phonons alone in r2SCAN, at 300 K predicts that Ca2Pd4Al3 (Cmce) has an electron λ_mfp (300 K, r2SCAN) of 7.2 nm.
phonons alone in r2SCAN, at 300 K gives ScZrN2 (P4/mmm, no. 123) an electron λ_mfp (300 K, r2SCAN) of 10.7 nm.
phonons alone in r2SCAN, at 300 K predicts that beta-molybdenum monoboride (Cmcm, no. 63) has an electron λ_mfp (300 K, r2SCAN) of 6.5 nm.